Calculated properties

| formula | space group | functional | result |
|---|---|---|---|
| FrSbF6 | R-3, No. 148 | r²SCAN | theoretical direct band gap 6.39 eV; theoretical E_g^SOC 5.98 eV; theoretical spin-orbit-corrected direct band-gap energy 6.07 eV |
| YbMnF6 | P-1 | r²SCAN+U | E_f -3.40 eV per atom |
| NbRuIrPt | Pmmm | r²SCAN | interband ε_2 at 3 eV 34; interband ε_2 at 5 eV 9.6 |
| GdNiAl4 | Cmcm, No. 63 | r²SCAN | plasma frequency 3.81 eV; Fermi-surface rms average of v_F 5.52 ×10⁵ m/s; product of resistivity and mean free path 20.0 ×10⁻¹⁶ Ω m²; minimum unscreened plasma frequency 2.48 eV; maximum plasma frequency 4.64 eV; resistivity scaling figure of merit ρλ for the best axis 13.2 ×10⁻¹⁶ Ω m² |
| HfTi2InC | P4/mmm, No. 123 | r²SCAN | unscreened Drude plasma frequency ħω_p 2.73 eV; unscreened plasma energy (minimum over polarisation directions) 2.66 eV; energy of the lowest-lying plasmon 16.29 eV; solar absorptance α_s (opaque) 52 %; visible transmittance T_vis at a film thickness of 10 nm 20 %; width of the energy range where the principal components of Re ε differ in sign 0.00 eV |
| KCr2TiO8 | C2/m, No. 12 | r²SCAN+U | magnetic moment 0.08 μ_B/atom |
| Ca3Ni4Ga4 | I-43m, No. 217 | r²SCAN | interband ε_2 at 3 eV 9.1; interband ε_2 at 5 eV 5.4 |
| Ca2ScPt4Al3 | P-4m2, No. 115 | r²SCAN | maximum ρλ over the transport axes 52.1 ×10⁻¹⁶ Ω m² |
| Mg2Ir3P | R-3m, No. 166 | r²SCAN | ε_1 at 633 nm -3.3; ε_2 at 633 nm 25 |
| WCrB2 | I41md | r²SCAN | Cr spin moment magnitude (with SOC) 1.12 μ_B |
| CaPbGeBr6 | P-31c, No. 163 | r²SCAN+rVV10 | closest Ge–Br contact distance 2.79 Å; closest Ca–Br contact distance 2.88 Å; closest Pb–Br contact distance 3.02 Å |
| PaRh3H | Pm-3m | r²SCAN | interband ε_2 at 3 eV 21; interband ε_2 at 5 eV 18 |
| SrP5 | P21, No. 4 | r²SCAN | per-atom electron population of the occupied P(3p) states 3.6; band center ε_3p − E_VBM of occupied P states -3.58 eV |
| C10H4N2S2 | P-1, No. 2 | r²SCAN+rVV10 | elastic stiffness C44 9.5 GPa; elastic stiffness C55 5.1 GPa; elastic stiffness C66 3.3 GPa; elastic stiffness C14 0.1 GPa; elastic stiffness C15 0.1 GPa; elastic stiffness C16 -0.6 GPa |
| MgIn2Ge | P4/mmm, No. 123 | r²SCAN | cell volume per atom 22.3 Å^3/atom |
| V5B2Sb | I4/mcm, No. 140 | r²SCAN | first-neighbor distance r(B–B) 1.96 Å; closest V–B contact distance 2.22 Å; closest V–Sb contact distance 2.61 Å |
| Sc2MgZr5 | Amm2, No. 38 | r²SCAN | E_f 0.06 eV per atom |
| Ca6AuBi5 | Cmmm, No. 65 | r²SCAN+rVV10 | interband ε_2 at 3 eV 5.7; interband ε_2 at 5 eV 6.8 |
| Y5Al2Bi2 | Cmce, No. 64 | r²SCAN+rVV10 | Y 4d partial density of states at the Fermi level per eV per Y atom 0.51; Al 3p partial density of states at the Fermi level per eV per Al atom 0.093; Bi 6s partial density of states at the Fermi level per eV per Bi atom 0.004; Bi 6p partial density of states at the Fermi level per eV per Bi atom 0.030 |
| Pd5Ag6 | C2/m, No. 12 | r²SCAN | average Bader volume of Pd 16.6 Å³; average Bader volume of Ag 16.8 Å³ |
| TbCuS2 | P21/c, No. 14 | r²SCAN | electron band mass 0.46 m_0 |
| C10H20CuN2O4 | P1, No. 1 | r²SCAN+rVV10 shifted to the HSE06 gap | direct absorption onset at α = 1 μm⁻¹ 5.26 eV; theoretical blueshift of the absorption onset from the bandgap 1.17 eV; direct absorption onset at α = 10 μm⁻¹ 5.50 eV; optical absorption coefficient for vertical transitions at a wavelength of 589 nm 0.00 per μm; photovoltaic efficiency limit of a 0.5 μm film from direct optical transitions 0.0 % |
| YAm4N5 | I4/m, No. 87 | r²SCAN | D(E_F) with spin-orbit interaction 1.12 per eV per atom |
| Ta2VPtN | P4/mmm, No. 123 | r²SCAN | Ta 5d partial density of states at the Fermi level per eV per Ta atom 0.74; V 3d partial density of states at the Fermi level per eV per V atom 0.54; Pt 5d partial density of states at the Fermi level per eV per Pt atom 0.28; N 2p partial density of states at the Fermi level per eV per N atom 0.12 |
| BaPt5Ge3 | Cmcm | r²SCAN | volume-normalised absorption cross-section of a small spherical particle in water over 400–700 nm 17 μm²/μm³; volume-normalised absorption cross-section of a small spherical particle in water over 700–1350 nm 5.5 μm²/μm³ |
| Ni8PtAs2 | Cm | r²SCAN | Bader partial charge averaged over Ni sites 0.12 e; Bader partial charge averaged over Pt sites -0.67 e; Bader partial charge averaged over As sites -0.13 e |
| Ba2Ag3P4 | Ibam | r²SCAN | maximum ρλ over the transport axes 38.5 ×10⁻¹⁶ Ω m² |
| Zr2Zn3Al3 | Pmmm, No. 47 | r²SCAN | unscreened Drude plasma frequency ħω_p 5.13 eV; unscreened plasma energy (minimum over polarisation directions) 4.75 eV; energy of the lowest-lying plasmon 15.72 eV; solar absorptance α_s (opaque) 48 %; visible transmittance T_vis at a film thickness of 10 nm 22 %; width of the energy range where the principal components of Re ε differ in sign 0.00 eV |
| C15H15O2RuS | P-1, No. 2 | r²SCAN+rVV10 shifted to the HSE06 gap | n_∞ 1.90; ε_∞ 3.62; n(589 nm) 1.97; double refraction at long wavelengths 0.211; Δn at 589 nm 0.266; Abbe value 17 |
| HfNi5As | P4/mmm, No. 123 | r²SCAN | per-atom electron population of the occupied As(4p) states 3.9; centroid of the occupied As 4p PDOS (E_F = 0) -5.38 eV |
| Sc2PtAg | P4/mmm, No. 123 | r²SCAN | reflectance at a wavelength of 450 nm 23 %; reflectance at a wavelength of 550 nm 41 %; reflectance at a wavelength of 633 nm 54 %; reflectance at a wavelength of 650 nm 56 % |
| EuPdGa3 | Cmcm | r²SCAN | Eu 5d partial density of states at the Fermi level per eV per Eu atom 0.31; Eu 4f partial density of states at the Fermi level per eV per Eu atom 0.78; Pd 4d partial density of states at the Fermi level per eV per Pd atom 0.15; Ga 4s partial density of states at the Fermi level per eV per Ga atom 0.026; Ga 4p partial density of states at the Fermi level per eV per Ga atom 0.20 |